DFT results

[DFT (r2SCAN)] MgCd2ZnTe3S in Cm: hole mass (harmonic mean over directions) = 0.315 m_e, energy of mixing from MgCd2ZnTe4 and MgCd2ZnS4 in the P-42m structure = 31.55 meV/atom
[GLLB-SC] ScYC3N6 in #8 (remark: doubtful): hole mass (harmonic mean over directions) = 1.914 m_e